PET-OMAD-S (machine-learned potential) gives La2NP (space group R-3m) (-1% biaxial strain in the (0001) plane) an atomic volume of 22.1 Å3/atom.
PBE0 predicts that WSiGe (space group P3_212, no. 153) (uniaxially strained by +0.75% along [0001]) has a calculated minimum direct band gap of 1.599 eV.
SCAN gives cubic PbTiO3 (space group Pm-3m) (started as Pmmm) a ΔE relative to P4mm of 28.48 meV per atom.
MACE-MPA-0 (machine-learned potential) gives Sc2O2Se (space group I4/mmm, no. 139) a lowest zone-centre optic mode frequency (negative when imaginary) of 21.43 1/cm.